DFT results

| compound | system | functional | remark | result |
|---|---|---|---|---|
| amorphous TiSi2O6 | reaction Si-O + H2O → Si-OH + H-O of one molecule with one Si-O bond, at one 1.61 Å bond picked as typical, with the attacked Si bonded to 4 O, and the leaving O to 2 Si at an angle of 155° to the bond | rev-vdW-DF2 on r2SCAN+rVV10 geometries | barely checked against measurements; a learned potential made the glass; other bonds change too; probably about 0.2 eV too low, to judge by coupled cluster on molecules; the search is unsure in glasses with a metal | transition-state energy relative to the gas-phase molecule and pristine glass 1.15 eV |
| hydrogenated silicon-rich silicon nitride (SRN, a-SiN:H, H atomic fraction 13%) represented by Si₅₂N₅₆H₁₆ | reaction Si-N + HCl → Si-Cl + H-N of one molecule with one Si-N bond, one bond picked for low ETS, r = 1.78 Å, attacked Si coordination: 3 N + 1 Si, leaving N coordination: 3 Si at 103°/113° to the bond | PBE0-D3(BJ) on r2SCAN+rVV10 geometries | barely checked against measurements; the glass is a bond-switching model; probably about 0.2 eV too low, to judge by coupled cluster on molecules; the attacked bond doesn't fully break | transition-state energy relative to the gas-phase molecule and pristine glass -0.30 eV; ETS − E(lowest state of the molecule beside the bond) 0.18 eV |
| borosilicate glass (Si₃₀B₈O₇₂ model, Si:B = 15:4) | reaction Si-O + HCl → Si-Cl + H-O of one molecule with one Si-O bond, average of 3 typical bonds | r2SCAN+rVV10 | barely checked against measurements; the glass is a bond-switching model; probably about 0.2 eV too low, to judge by coupled cluster on molecules | transition-state energy relative to the gas-phase molecule and pristine glass 1.51 eV; ETS − E(lowest state of the molecule beside the bond) 1.60 eV |
| hydroxylated anatase TiO2(001), with 4.7 terminal OH per nm² | reaction O-H* + MgCp2 → O-Mg(C5H5)* + CpH (first ligand exchange), 1.28 nm² cell | RPBE//r2SCAN+rVV10 | r2SCAN+rVV10 missed its lab check on barriers; charge probably enters the slab's conduction band, so it's sensitive to the k-mesh and method | ETS − E(separated reactants) 0.77 eV; Ea,rev (from adsorbed products) 0.72 eV |
| amorphous Si₄O₅N₂ network | reaction Si-O + H2 → Si-H + H-O of one molecule with one Si-O bond, attack on Si bonded to 3 O and 1 N, cleaving one typical 1.62 Å bond to O that bridges 2 Si at 124° | rev-vdW-DF2 on r2SCAN+rVV10 geometries | barely checked against measurements; a learned potential made the glass; probably about 0.2 eV too low, to judge by coupled cluster on molecules; the attacked bond doesn't fully break | transition-state energy relative to the gas-phase molecule and pristine glass 2.46 eV; ETS − E(lowest state of the molecule beside the bond) 2.51 eV |
| amorphous ZnSnO₃ network | reaction Sn-O + H2O → Sn-OH + H-O of one molecule with one Sn-O bond, lowest obtained in a survey of bonds of the same type | rev-vdW-DF2 on r2SCAN+rVV10 geometries | barely checked against measurements; a learned potential made the glass; probably about 0.2 eV too low, to judge by coupled cluster on molecules; the search is unsure in glasses with a metal; the molecule may have easier ways to react; the attacked bond doesn't fully break | transition-state energy relative to the gas-phase molecule and pristine glass 0.54 eV |
| non-crystalline SiBCN with 8 atom % H (represented by Si₂₈B₂₄N₅₄C₈H₁₀) | reaction B-C + CH3OH → B-OCH3 + H-C of one molecule with one B-C bond, for a representative 1.6 Å bond between the B under attack (bound to 2 N, 1 C) and the leaving-group C (bound to 4 B, at 108°, 118° and 119° to the bond) | r2SCAN+rVV10 | barely checked against measurements; the glass is a bond-switching model; this glass's gap and easiest reactions may be those of defects; probably about 0.2 eV too low, to judge by coupled cluster on molecules | transition-state energy relative to the gas-phase molecule and pristine glass 1.34 eV; ETS − E(lowest state of the molecule beside the bond) 2.21 eV |
| amorphous HfSiO4 | reaction Hf-O + H2S → Hf-SH + H-O of one molecule with one Hf-O bond, at one 2.06 Å bond picked as typical, with the attacked Hf bonded to 6 O, and the leaving O to 3 Hf at angles of 111° and 115° to the bond | rev-vdW-DF2 on r2SCAN+rVV10 geometries | barely checked against measurements; a learned potential made the glass; other bonds change too; probably about 0.2 eV too low, to judge by coupled cluster on molecules; the search is unsure in glasses with a metal; the attacked bond doesn't fully break | transition-state energy relative to the gas-phase molecule and pristine glass 1.61 eV; ETS − E(lowest state of the molecule beside the bond) 0.67 eV |